First-principles data

NiB (Cmcm), (001) surface, 8.9 Å film by PBE -> WF 5.12 eV